DFT results

When the initial uptake of Mo(CO)6 after the inhibitor trimethoxy(phenyl)silane (100 Pa; a layer with a one-molecule gap in each cell wherever it stays) on uncovered Mo(110) vs. NH2/NH-terminated amorphous Si3N4 (4.3 and 4.3 per nm² respectively) (precursor partial pressure 10 Pa) is calculated with transition-state theory on optB88-vdW//r²SCAN+rVV10 (no better than guessing on published processes) (remark: r2SCAN+rVV10 missed its lab check on sticking probabilities; first steps on ideal surfaces, not a film's selectivity; one patch of a glass that a learned potential made; the slab has a lower form; this approach missed its lab check on selectivity; uptake on Mo(110) may be too high), the log10 of the uptake rate on Mo(110) over that on Si3N4 (150 °C) is 10.4, the log10 of the uptake rate on Mo(110) over that on Si3N4 (250 °C) is 9.2 and the log10 of the uptake rate on Mo(110) over that on Si3N4 (350 °C) is 8.4. When the IrSi(011) surface step from Ir(CH2CHCH2)3* + H* to Ir(CH2CHCH2)2* + CH3CHCH2* (terminating layer Si, crystal axes b < a < c) is calculated with optB88-vdW//rev-vdW-DF2 (remark: this method puts whole depositions too far uphill), the reaction energy (each species adsorbed separately) is -1.44 eV. When the gas-phase reaction Zr(NHMe)(NMe2)3 → Zr(NMe2)3 + NHMe is calculated with a collision-limit estimate on PBE0-D3(BJ) (remark: not checked against measurements), the log10 of an upper bound on the high-pressure rate constant in s⁻¹ (200 °C) is -22.4, the log10 of an upper bound on the high-pressure rate constant in s⁻¹ (300 °C) is -15.2 and the log10 of an upper bound on the high-pressure rate constant in s⁻¹ (400 °C) is -10.2. When the gas-phase dissociative electron attachment e⁻ + Rh(iPr-amd)(CO) → Rh(CO) + iPr-amd⁻ (iPr-amd: N,N'-diisopropylacetamidinato) is calculated with B2GP-PLYP-D3(BJ)//ωB97X-D3(BJ) (remark: not checked against measurements), the thermochemical threshold energy at 0 K is 1.53 eV. We ran rev-vdW-DF2 on the band of the Si-H stretch of SiH3 bonded to Si (the lower in wavenumber of 2 such; one mode per cell) at the reacting site after the step Si2H6(g) → Si2H5* + H* (at the two atoms of one dimer (bare Si and bare Si)) on clean Si0.25Ge0.75(001)-2×1 (2.5 nm² per periodic cell) (remark: the product may have lower forms) and found that its harmonic wavenumber is 1919 cm-1. When the gas-phase addition MoO2F2 + H2O → MoO(OH)2F2 is calculated with transition-state theory with Eckart tunneling on ωB97M-V//ωB97X-D3(BJ) (remark: not checked against measurements; may be far slower at low pressure), the log10 of the reaction probability per collision (100 °C, high-pressure limit) is -12.4, the log10 of the reaction probability per collision (200 °C, high-pressure limit) is -10.9, the log10 of the reaction probability per collision (300 °C, high-pressure limit) is -9.8 and the log10 of the reaction probability per collision (400 °C, high-pressure limit) is -9.0. We ran DFT-r2SCAN on an O atom (bonded to 3 Ga; 1.68 Å from the defect) at an O vacancy (charge +2; the missing O was bonded to 3 Ga; nearest metals Ga at 2.0 Å, Ga at 2.1 Å, Ga at 2.7 Å, Ga at 3.0 Å and Ga at 3.0 Å) in a-Ga2O3 (remark: such values missed their lab check; a learned potential made the glass; the sign means little, as η is near 1) and found that its quadrupole coupling C_Q of ¹⁷O is -4.90 MHz and its field-gradient asymmetry η is 0.93. When a stack of two antiparallel PtS2 monolayers slipping from the AbC AcB to the AbC BaC stacking sequence (under 2 GPa of vertical compressive stress, atomic planes lettered upward, capitals mark anions) is calculated with DFT (LDA) (remark: not checked against measurements), the lattice constant (fixed at the lone layer's) is 3.519 Å, the change in the electrostatic potential step (vacuum above minus below) is -334.0 mV, the switchable 2D polarization (half the magnitude of the change in the vertical dipole per area) is 1.479 pC/m, the sliding barrier is 47.37 meV per unit cell, the sliding barrier per area is 4.419 meV/Å² and the peak interlayer shear stress is 1094 MPa. We ran PBEsol on HSE06 geometries on a Zr_Si center in beta-silicon nitride (charge -1, spin 1/2, about Cs symmetry, nucleus: Si with 4 N at 1.73 to 1.74 Å, 4.59 Å from the atom with the most spin) and found that its net spin on the atom (in its Voronoi cell) is 0.017 electrons. We ran r²SCAN-D4/SMD//B3LYP-D4 on the solution-phase reaction Cl2 + Si(OH)2(GeH3)2 → SiCl(OH)2(GeH3) + GeH3Cl (solvent: water) (purely implicit solvation in pure water, undissociated molecules at 1 M) (remark: checked against only a few measurements) and found that its Gibbs energy of reaction at 25 °C is -361.8 kJ/mol. We ran ωB97M-V/C-PCM//B3LYP-D4 on F⁻-mediated splitting of Si(OH)3-NHSi(CH3)3 (SiCN model cluster) at its Si–N bond under aqueous conditions (3 extra explicit H2O, [etchant] = 1 M, associative pathway) (remark: this method missed its lab check; in ωB97M-V/SMD it lies below a neighboring minimum, so is no barrier from that side) and found that its Gibbs energy of the first transition state relative to the separated reactants (Si-F forms, 25 °C) is 48.0 kJ/mol. When the reaction Si-CH3 + NH3 → Si-NH2 + CH4 of one molecule with one Si-CH3 bond in amorphous SiCN:H dielectric whose H atomic fraction is 39% (represented by Si36N22C28H54) (attack on Si bonded to 2 N and 2 C, cleaving one typical 1.87 Å bond to C that carries 3 H and 1 Si, at 107°, 111° and 115° to that bond) is calculated with r²SCAN+rVV10 (remark: this method missed its lab check on reaction energies; the glass is a bond-switching model), the reaction energy (from the free gas and the empty glass, with the by-product removed to the gas, negative if favourable) is -0.73 eV. When the gas-phase electron-impact dissociative ionization e + NiCl2(AsH3) → NiCl2⁺ + AsH3 + 2e is calculated with ωB97M-V//ωB97X-D3(BJ) (remark: not checked against measurements; a ground state's spin is unsure; spin-contaminated), the thermochemical threshold energy at 0 K is 12.00 eV. We ran PBE0-D3(BJ)/SMD//B3LYP-D4 with no outer waters on the aqueous conversion of [Pb(C6H5O7)(H2O)2]⁻ (roughly square pyramidal, singlet, ligand bound by 1 alcohol OH and 2 carboxyl O, protonated at coordinated alcohol O) to [Pb(C6H5O7)(H2O)]⁻ (seesaw, singlet, ligand bound by 1 alcohol OH and 2 carboxyl O, protonated at coordinated alcohol O) (balanced by liquid water; ligand, in any protonation state: citrate) (remark: not checked against measurements) and found that its standard Gibbs energy change at 25 °C is -4.9 kJ/mol. When Ca_Ga–V_N in gallium nitride (total magnetic moment 0 μB for q = +2 and 1 μB for q = +1) is calculated with DFT-HSE06 (remark: such barriers missed their lab check, and real ones can be far lower), the classical capture barrier from the configuration-coordinate curves (electron capture at charge +2) is 0.59 eV, the Marcus capture barrier (electron capture at charge +2) is 0.61 eV, the classical capture barrier from the configuration-coordinate curves (hole capture at charge +1) is 0.00 eV and the Marcus capture barrier (hole capture at charge +1) is 0.00 eV. When O/Ru(0001) adlayer system with atomic O (slab cell with a surface area of 1.02 nm²) is calculated with RPBE//rev-vdW-DF2, the mean formation energy per adsorbate (13.8 per nm², against O2(g)) is -1.88 eV and the mean formation energy per adsorbate (15.7 per nm², against O2(g)) is -1.74 eV.